Simulation summary

We ran r²SCAN+rVV10 on monoclinic C6H11Cl13N2Zn6 (C2) and found that its average N Bader charge is -1.33 e, its average H Bader charge is 0.09 e, its average Zn Bader charge is 1.18 e, its average C Bader charge is 0.43 e and its average Cl Bader charge is -0.61 e.
When Ni8Sb (I4/mmm) is calculated with r2SCAN, the volume is 11.4 A^3/atom.
When tetragonal Fe1 Ru3 Si2 (P4/mmm) is calculated with r2SCAN, the mean Bader basin volume V_Bader of Fe is 10.1 Å3, the mean Bader basin volume V_Bader of Ru is 15.5 Å3 and the mean Bader basin volume V_Bader of Si is 9.6 Å3.
When monoclinic Ca1 Hf1 Na2 Se4 (P2/m) is calculated with r2SCAN, the energy separation ΔE to the next valence band is 0.17 eV.
We ran r2SCAN on hexagonal Cu1 Gd3 Ge1 S7 (P6_3) and found that its zz component of the Gd electric-field-gradient tensor in its principal axis system is -10.6 ×10²¹ V/m², its quadrupole asymmetry parameter for gadolinium is 0.86, its magnitude of e²qQ/h at the Gd site is 325 MHz, its Gd NQR frequency ν_NQR (highest line) is 181 MHz, its zz component of the Cu electric-field-gradient tensor in its principal axis system is 8.74 ×10²¹ V/m² and its quadrupole asymmetry parameter for copper is 0.00.
When tetragonal Cu3 Mo1 Zr4 (P4/mmm) is calculated with r2SCAN, the Zr 4d projected DOS at the Fermi level (states/eV per Zr atom) is 0.77, the Mo 4d projected DOS at the Fermi level (states/eV per Mo atom) is 0.98 and the Cu 3d projected DOS at the Fermi level (states/eV per Cu atom) is 0.12.
We ran r²SCAN+rVV10 on monoclinic Br4 Cd1 Rb1 Tl1 (P2_1/m) and found that its valence-band hole effective mass at an angle of 19° to the reciprocal axis c* is 1.7 m₀, its hole effective mass along b is 2.5 m₀ and its hole eff. mass (19° from a) is 3.8 m₀.
We ran r²SCAN + SOC on orthorhombic Ge1 Ru1 Se1 (Pmn2_1) and found that its spin splitting ΔEVB is 0.00 meV and its conduction-band spin splitting Δc is 53 meV.
We ran r2SCAN on rhombohedral Cr3 Mn3 Ni16 Si7 (R3m) and found that its magnitude of e²qQ/h at the Mn site is 22.4 MHz and its Mn NQR frequency ν_NQR (highest line) is 6.72 MHz.
We ran r2SCAN on orthorhombic Am1 O9 Sb3 (Cmcm) and found that its valence band effective density of states Nv at 300 K is 2.1e+21 cm⁻³, its E(VB) − E(VB−1) in the spin channel of the valence-band maximum is 0.00 eV and its energy distance to the opposite-spin VBM is 0.97 eV.
We ran HSE06 on orthorhombic Li2 Mn1 Se4 Si1 (Pmn2_1) and found that its theoretical smallest direct band-gap energy Eg,dir is 3.33 eV.
We ran r2SCAN on orthorhombic La11 Ni4 Zn9 (Cmmm) and found that its average La Bader charge is 1.13 e, its average Ni Bader charge is -1.09 e and its average Zn Bader charge is -0.90 e.